Simulation summary

Crystal & Space group & System & Theory & Remark & Result \\
\hline
Cu(111) (clean surface) & - & N atom (bonded to C and Mo) of intact adsorbed Mo(NtBu)2(NMe2)2, θ = 0.67 nm⁻² & RPBE ΔSCF on r2SCAN+rVV10 geometries & not checked against measurements; a charge-transfer final state, so the main line may lie higher & core-level N 1s binding-energy shift (relative to N bonded to C and Mo in gaseous Mo(NtBu)2(NMe2)2, after adding the adsorbate-free surface's work function) -0.13 eV \\
o-Hf$_{0.5}$Zr$_{0.5}$O$_2$ layer with TiN(111) contacts on both sides and a surplus of 5.6 O atoms per nm² & - & N atom (bonded to 6 Ti at 2.06 to 2.16 Å; 3.0 Å from the defect's centre; 1.1 Å into the electrode from the electrode's outer plane that the polarization points towards) at Cl on O's site (1.5 Å into the orthorhombic Hf0.5Zr0.5O2 from the electrode's outer plane that the polarization points towards) in a stack & PBEsol ΔSCF on r2SCAN geometries & atoms' shifts narrowly missed their lab check; one small model of the interface; the oxide has a head-to-head domain wall & N 1s core-level shift relative to the same atom in the defect-free structure -0.07 eV; initial-state part of the defect-induced N 1s BE shift (same atom, with vs. without the defect) -0.03 eV; final-state (screening) contribution to the N 1s binding energy shift relative to the same atom in the defect-free structure -0.04 eV \\
bare (10$\bar{1}$0) facet of hexagonal wurtzite ZnO & - & N atom (in C6H18N3Zr; bonded to 2 C and Zr) of the adsorbed product of the step Zr(NMe2)4 → Zr(NMe2)3* + NMe2*, θ = 0.75 nm⁻² & r2SCAN ΔSCF on r2SCAN+rVV10 geometries & not checked against measurements; the product may have lower forms & N 1s binding energy shift with respect to N bound to 2 C and one Zr in gas-phase TDMAZr 0.38 eV; N 1s initial-state CLS (vs. N bonded to 2 C and Zr in gas-phase TDMAZr) 1.39 eV; core-hole screening contribution to the nitrogen 1s shift relative to N bonded to 2 C and Zr in gaseous Zr(NMe2)4 -1.01 eV \\
Pt(111) (clean surface) & - & N atom (in C2H6N; bonded to 2 C, and to 2 Pt of the surface) of the adsorbed product of the step Ti(NMe2)4 → Ti(NMe2)3* + NMe2*, θ = 0.94 nm⁻² & r2SCAN ΔSCF on r2SCAN+rVV10 geometries & not checked against measurements; the program warned about the relaxation's electronic state; the product may have lower forms & N 1s BE shift vs. N bonded to 2 C and Ti in Ti(NMe2)4(g) (adsorbate-free surface WF added) 1.43 eV; initial-state part of the N 1s shift (relative to N bonded to 2 C and Ti in gaseous Ti(NMe2)4, after adding the adsorbate-free surface's work function) 4.42 eV; final-state (screening) part of the N 1s shift (relative to N bonded to 2 C and Ti in gaseous Ti(NMe2)4, after adding the adsorbate-free surface's work function) -2.99 eV \\
structurally distorted (100)-oriented cubic TaN with a bare surface & - & N atom (bonded to 2 C and Zr, and to Ta of the surface; N-C 1.47 Å, N-Zr 2.19 Å, N-surface Ta 2.31 Å) of intact adsorbed ZrCp(NMe2)3, θ = 0.65 nm⁻² & r2SCAN ΔSCF on r2SCAN+rVV10 geometries & not checked against measurements; the thin slab distorts; the surface is metastable, as it has a lower form; the slab is probably too thin, so it may be 0.4 eV off & core-level N 1s binding-energy shift (relative to N bonded to 2 C and Zr in gaseous ZrCp(NMe2)3, a mean over 3 such atoms, after adding the adsorbate-free surface's work function) 0.14 eV; initial-state part of the N 1s shift (relative to N bonded to 2 C and Zr in gaseous ZrCp(NMe2)3, a mean over 3 such atoms, after adding the adsorbate-free surface's work function) 2.14 eV; final-state (screening) part of the N 1s shift (relative to N bonded to 2 C and Zr in gaseous ZrCp(NMe2)3, a mean over 3 such atoms, after adding the adsorbate-free surface's work function) -2.00 eV \\
hydroxylated m-ZrO$_2$($\bar{1}$11) slab with 4.5 bridge-bonded OH per nm² of surface & - & N atom (in C9H17N2O3Zr; bonded to 2 C and Zr, and to Zr of the surface; one of 2 alike) of the adsorbed product of the step O-Zr(C5H5)(NMe2)2* + O3 → O-Zr(C5H5)(NMe2)(NMeCH2-OOOH)* (earlier: ZrCp(NMe2)3 binds at O-H and loses NMe2 as HNMe2), θ = 0.75 nm⁻² & HSE06 ΔSCF on r2SCAN+rVV10 geometries & not checked against measurements; the product may have lower forms & N 1s chemical shift relative to N bonded to 2 C and Zr in gaseous cyclopentadienyltris(dimethylamido)zirconium, averaged over 3 such atoms -0.01 eV \\
HfO$_2$ film on the GaN(0001) substrate & - & N atom (bonded to 4 Ga at 1.91 to 2.00 Å; 2.0 Å from the defect's centre; 1.5 Å into the GaN from the interface at the Ga face (0001) of GaN) at a Ga dangling bond (backed by three N) (charge 0; spin moment 1 μB; 0.7 Å into the GaN from the interface at the Ga face (0001) of GaN) in a stack & PBEsol ΔSCF on HSE06 geometries & atoms' shifts narrowly missed their lab check; one small model of the interface; the mean of any spin-split line & E$_B$(N 1s) − ⟨E$_B$⟩(N 1s inside defect-free GaN) -0.03 eV \\
bare, unpassivated (001) surface of the C54 polymorph of TiSi$_2$ & - & N atom (in C6H18HfN3; bonded to 2 C and Hf, and to Ti of the surface; one of 2 alike) of reacted HfCp(NMe2)3 (split into C6H18HfN3 (on Si and Ti) and C5H5 (on Ti)), θ = 0.64 nm⁻² & RPBE ΔSCF on r2SCAN+rVV10 geometries & not checked against measurements; the thin slab distorts; the surface is metastable, as it has a lower form; other products may be lower & core-level N 1s binding-energy shift (relative to N bonded to 2 C and Hf in gaseous HfCp(NMe2)3, a mean over 3 such atoms, after adding the adsorbate-free surface's work function) -0.77 eV \\
Si$_3$N$_4$/Si(001) stack & - & N atom (bonded to 3 Si at 1.76 to 1.86 Å; 5.2 Å from the defect's centre; 0.1 Å into the amorphous Si3N4 from the interface) at interstitial H (charge +1; 0.4 Å into the Si from the interface) in a stack & PBEsol ΔSCF on HSE06 geometries & atoms' shifts narrowly missed their lab check; one small model of the interface & N 1s BE shift (reference: mean peak position inside the amorphous Si$_3$N$_4$, defect absent) -0.08 eV; initial-state N 1s CLS vs. the mean line of the defect-free a-Si$_3$N$_4$ interior 0.57 eV; N 1s CLS, screening part (ref. mean line inside defect-free a-Si$_3$N$_4$) -0.65 eV \\
hydroxylated ($\bar{1}$11) face of monoclinic-phase HfO$_2$ bearing 2.3 terminal and 2.3 bridging OH groups per square nanometer & - & N atom (in C8H24N4Ta; bonded to 2 C and Ta; one of 3 alike) of the adsorbed product of the step O-H* + Ta(NMe2)5 → O-Ta(NMe2)4* + HNMe2, θ = 0.76 nm⁻² & PBEsol ΔSCF on r2SCAN+rVV10 geometries & not checked against measurements; the product may have lower forms & core-level N 1s binding-energy shift relative to N bonded to 2 C and Ta in gaseous Ta(NMe2)5, a mean over 5 such atoms 0.09 eV \\
wurtzite GaN & P63mc & Ca on Ga's site next to interstitial H, charge 0, atom: N with 3 Ga at 1.89 to 1.90 Å and 1 Ca at 2.22 Å, 2.2 Å from the defect & PBEsol ΔSCF on r2SCAN geometries & such values missed their lab check & N 1s core-level shift relative to the perfect crystal -0.85 eV \\
bare (100)-oriented germanium surface with asymmetric dimers in a primitive (2×2) pattern & - & N atom (in C8H24N4Ta; bonded to 2 C and Ta; N-C 1.45 to 1.46 Å, N-Ta 1.97 Å) of reacted Ta(NMe2)5 (split into C8H24N4Ta (on Ge) and C2H6N (on Ge)), θ = 0.78 nm⁻² & PBEsol ΔSCF on r2SCAN+rVV10 geometries & not checked against measurements; other products may be lower & core-level N 1s binding-energy shift relative to N bonded to 2 C and Ta in gaseous Ta(NMe2)5, a mean over 5 such atoms 0.63 eV \\
SiO$_2$ on polar-face GaN & - & N atom (bonded to 4 Ga at 1.91 to 1.99 Å; 2.1 Å from the defect's centre; 1.5 Å into the GaN from the interface at the Ga face (0001) of GaN) at a Ga dangling bond (backed by three N) with added O (charge -1; 0.2 Å into the GaN from the interface at the Ga face (0001) of GaN) in a stack & PBEsol ΔSCF on HSE06 geometries & atoms' shifts narrowly missed their lab check; one small model of the interface & E$_B$(N 1s) − ⟨E$_B$⟩(N 1s inside defect-free GaN) -0.71 eV; initial-state contribution to the N 1s core-level shift relative to the mean line position inside defect-free GaN -0.79 eV; N 1s final-state shift vs. the average peak position in the interior of the pristine GaN 0.08 eV \\
Si3N4 on the polar faces of GaN & - & N atom (bonded to 4 Ga at 1.91 to 2.00 Å; 2.3 Å from the defect's centre; 6.0 Å into the GaN from the interface at the N face (000-1) of GaN) at interstitial H (charge -1; 4.7 Å into the GaN from the interface at the N face (000-1) of GaN) in a stack & HSE06 ΔSCF & atoms' shifts narrowly missed their lab check; one small model of the interface & N 1s core-level shift relative to the same atom in the defect-free structure -0.63 eV \\
bare Mo(110) & - & N atom (bonded to C and W, and to Mo of the surface; one of 2 alike) of intact adsorbed W(NtBu)2(NMe2)2, coverage 0.65 per nm² & PBEsol ΔSCF on r2SCAN+rVV10 geometries & not checked against measurements; partly dissociated, with a bond stretched by over 18%; at best metastable, as a reacted form is lower & core-level N 1s binding-energy shift (relative to N bonded to C and W in gaseous W(NtBu)2(NMe2)2, after adding the adsorbate-free surface's work function) -0.36 eV \\
W(110) (clean surface) & - & N atom (in C8H21N2Si; bonded to 2 C and Si) of reacted SiH2(NEt2)2 (split into C8H21N2Si (on W) and H (on W)), θ = 0.67 nm⁻² & RPBE ΔSCF on r2SCAN+rVV10 geometries & not checked against measurements; other products may be lower & core-level N 1s binding-energy shift (relative to N bonded to 2 C and Si in gaseous SiH2(NEt2)2, after adding the adsorbate-free surface's work function) -0.42 eV \\
SiO$_2$/Si$_3$N$_4$ & - & N atom (bonded to 1 N at 1.43 Å and 2 Si at 1.72 to 1.74 Å; 3.5 Å from the defect's centre; 3.0 Å into the amorphous Si3N4 from the interface) at interstitial O (charge 0; 0.5 Å into the amorphous Si3N4 from the interface) in a stack & PBEsol ΔSCF on HSE06 geometries & atoms' shifts narrowly missed their lab check; one small model of the interface & N 1s core-level shift relative to the same atom in the defect-free structure 1.11 eV; initial-state part of the defect-induced N 1s BE shift (same atom, with vs. without the defect) 1.08 eV; final-state (screening) contribution to the N 1s binding energy shift relative to the same atom in the defect-free structure 0.03 eV \\
silicon (100) surface in the 2×1 reconstruction with one chlorine atom bonded to each dimer atom & - & N atom (in C6H18AlN3; bonded to 2 C and Al, and to Si of the surface) of reacted Al(NMe2)3 (turned into C6H18AlClN3 (with Cl from the slab, on Si)), θ = 0.85 nm⁻² & PBEsol ΔSCF on r2SCAN+rVV10 geometries & not checked against measurements; other products may be lower & shift in nitrogen 1s binding energy from that of N bonded to 2 C and Al in vapor-phase tris(dimethylamino)aluminum (TDMAA) 1.06 eV \\
pristine β-Si$_3$N$_4$(0001) & - & N atom (bonded to N and O) of intact adsorbed N2O, θ = 0.67 nm⁻² & PBEsol ΔSCF on r2SCAN+rVV10 geometries & not checked against measurements; the surface is metastable, as it has a lower form; less sure, as electrons probably drifted into a level that the hole pulls down & core-level N 1s binding-energy shift (relative to N bonded to N and O in gaseous N2O) -5.73 eV \\
clean GaAs(110) slab & - & N atom (in NH2; bonded to 2 H, and to Ga of the surface) of the adsorbed product of the step NH3 → NH2* + H* (NH3 dissociates at a bond to H), θ = 0.74 nm⁻² & PBEsol ΔSCF on r2SCAN+rVV10 geometries & not checked against measurements; the product may have lower forms & N 1s binding energy shift relative to N bonded to 3 H in gas-phase NH$_3$ -3.58 eV \\
hydroxylated bixbyite In$_2$O$_3$(111) surface with 3.4 bridging OH groups per nm² & - & N atom (in C6H18N3Sn; bonded to 2 C and Sn, and to In of the surface; one of 2 alike) of the adsorbed product of the step O-H* + Sn(NMe2)4 → O-Sn(NMe2)3* + HNMe2, θ = 0.56 nm⁻² & r2SCAN ΔSCF on r2SCAN+rVV10 geometries & not checked against measurements; the product may have lower forms & N 1s core-electron binding energy shift (ΔCEBE) relative to N attached to 2 C and one Sn in gaseous Sn(N(CH3)2)4 -0.25 eV; initial-state contribution to ΔE$_B$(N 1s), referenced to the N site with one Sn and 2 C neighbors in Sn[N(CH3)2]4(g) 1.08 eV; ΔE$_{FS}$, final-state part of the N 1s CLS referenced to N bound to 2 C and Sn in gaseous Sn(N(CH3)2)4 -1.33 eV \\
Al$_{0.25}$Ga$_{0.75}$N coherently grown on (0001)-oriented GaN & - & N atom (bonded to 1 H at 1.00 Å and 3 Ga at 1.95 to 1.96 Å; bonded to the added H; 3.8 Å into the GaN from the interface at the N face (000-1) of GaN) at interstitial H (charge +1; 2.8 Å into the GaN from the interface at the N face (000-1) of GaN) in a stack & HSE06 ΔSCF & atoms' shifts narrowly missed their lab check; one small model of the interface; the alloy is an ordered stand-in & N 1s core-level shift relative to the same atom in the defect-free structure 1.26 eV \\
InGaZnO$_4$ (amorphous, 6.9 surface OH per nm²) & - & N atom (in C7H12NOZr; bonded to 2 C and Zr, and to Ga of the surface) of the adsorbed product of the step O-Zr(C5H5)(NMe2)2* + H2O → O-Zr(C5H5)(NMe2)(OH)* + HNMe2 (earlier: ZrCp(NMe2)3 binds at O-H and loses NMe2 as HNMe2), θ = 0.86 nm⁻² & r2SCAN ΔSCF on r2SCAN+rVV10 geometries & not checked against measurements; one small patch, and a learned potential made the glass; the surface is metastable, as it has a lower form; the product may have lower forms & N 1s chemical shift relative to N bonded to 2 C and Zr in gaseous cyclopentadienyltris(dimethylamido)zirconium, averaged over 3 such atoms 0.55 eV; initial-state part of the N 1s shift (relative to N bonded to 2 C and Zr in gaseous ZrCp(NMe2)3, a mean over 3 such atoms) 1.37 eV; final-state (screening) part of the N 1s shift (relative to N bonded to 2 C and Zr in gaseous ZrCp(NMe2)3, a mean over 3 such atoms) -0.82 eV \\
clean TiN(100) slab & - & N atom (bonded to H, and to Ti of the surface) of intact adsorbed NH, θ = 0.86 nm⁻² & r2SCAN ΔSCF on r2SCAN+rVV10 geometries & not checked against measurements; a bond of the surface opens & N 1s BE shift from N with 3 bonded H neighbors in NH$_3$ vapor (WF of the adsorbate-free surface added) -6.92 eV; nitrogen 1s chemical shift (initial-state part, relative to nitrogen bonded to 3 H in NH$_3$ vapour, after adding the work function of the surface without adsorbates) -2.02 eV; final-state (FS) term of the N 1s CLS (ref. N bound to 3 H in NH$_3$ gas, adsorbate-free surface WF added) -4.90 eV \\
Si$_2$N$_2$O/Si(001) stack & - & N atom (bonded to 1 H at 1.03 Å and 3 Si at 1.83 to 1.93 Å; 4.6 Å from the defect's centre; 4.7 Å into the amorphous Si2N2O from the other interface) at an O vacancy (charge +2; 2.8 Å into the amorphous Si2N2O from the interface) in a stack & r2SCAN ΔSCF on HSE06 geometries & atoms' shifts narrowly missed their lab check; one small model of the interface & N 1s BE shift (reference: mean peak position inside the amorphous Si$_2$N$_2$O, defect absent) 3.07 eV \\
Ta$_2$O$_5$ (amorphous, 4.7 surface OH per nm²) & - & N atom (bonded to 2 H and C, and to Ta of the surface) of intact adsorbed aniline, θ = 0.79 nm⁻² & PBEsol ΔSCF on r2SCAN+rVV10 geometries & not checked against measurements; one small patch, and a learned potential made the glass; the surface is metastable, as it has a lower form & N 1s core-level shift with respect to N bound to 2 H and C in gaseous aniline -0.50 eV \\
metal-insulator-metal stack (amorphous Al$_2$O$_3$, TaN(001) electrodes, O excess of 4.8 atoms/nm²) & - & N atom (bonded to 5 Ta at 2.07 to 2.34 Å; 2.3 Å from the defect's centre; 4.0 Å into the electrode from the electrode's other outer plane) at interstitial O (3.3 Å into the electrode from the electrode's outer plane) in a stack & PBEsol ΔSCF on r2SCAN geometries & atoms' shifts narrowly missed their lab check; one small model of the interface; the stack has a lower, rebuilt form; includes a wider rearrangement of the stack & N 1s core-level shift relative to the same atom in the defect-free structure -1.02 eV; initial-state part of the defect-induced N 1s BE shift (same atom, with vs. without the defect) -1.03 eV; final-state (screening) contribution to the N 1s binding energy shift relative to the same atom in the defect-free structure 0.01 eV \\
TMS-functionalized α-cristobalite SiO$_2$(101) with 2.4 O-TMS and 2.4 OH per nm² & - & N atom (in a molecule with no bond to the surface; bonded to 2 C) of intact adsorbed 1,2,4-triazole, θ = 0.61 nm⁻² & PBEsol ΔSCF on r2SCAN+rVV10 geometries & not checked against measurements; one of several forms of this termination & core-level N 1s binding-energy shift (relative to N bonded to 2 C in gaseous triazole) -1.03 eV \\
Al$_2$O$_3$ (amorphous, 7.2 surface OH per nm²) & - & N atom (bonded to 2 C and Zr, and to Al of the surface) of intact adsorbed Zr(NEtMe)4, θ = 0.45 nm⁻² & HSE06 ΔSCF on r2SCAN+rVV10 geometries & not checked against measurements; one small patch, and a learned potential made the glass; the surface is metastable, as it has a lower form; at best metastable, as a reacted form is lower; a bond of the surface opens & N 1s core-level shift (CLS) referenced to N bonded to 2 C and Zr in a free Zr(NMeEt)4 molecule 0.78 eV \\
clean Si$_{0.5}$Ge$_{0.5}$(100)-p(2×2) with buckled dimers & - & N atom (bonded to 3 H, and to Si of the surface) of intact adsorbed NH3, θ = 0.82 nm⁻² & r2SCAN ΔSCF on r2SCAN+rVV10 geometries & not checked against measurements; one random arrangement of the alloy & N 1s binding energy shift relative to N bonded to 3 H in gas-phase NH$_3$ 1.23 eV; N 1s initial-state shift vs. N bound to 3 H in NH$_3$(g) 4.19 eV; N 1s final-state shift (screening part only) vs. N bonded to 3 H in NH$_3$(g) -2.96 eV \\
Al$_2$O$_3$ film on the GaN(0001) substrate & - & N atom (bonded to 4 Ga at 1.90 to 2.00 Å; 2.5 Å from the defect's centre; 1.6 Å into the GaN from the interface at the Ga face (0001) of GaN) at interstitial H (charge -1; 0.1 Å into the amorphous Al2O3 from the interface at the Ga face (0001) of GaN) in a stack & r2SCAN ΔSCF on HSE06 geometries & atoms' shifts narrowly missed their lab check; one small model of the interface; the glass has partly ordered & N 1s core-level shift relative to the same atom in the defect-free structure -0.95 eV \\
Rh(111) (clean surface) & - & N atom (in NH2; bonded to 2 H, and to 2 Rh of the surface) of the adsorbed product of the step NH3 → NH2* + H* (NH3 dissociates at a bond to H), θ = 1.01 nm⁻² & PBEsol ΔSCF on r2SCAN+rVV10 geometries & not checked against measurements; the product may have lower forms & N 1s BE shift from N with 3 bonded H neighbors in NH$_3$ vapor (WF of the adsorbate-free surface added) -2.03 eV \\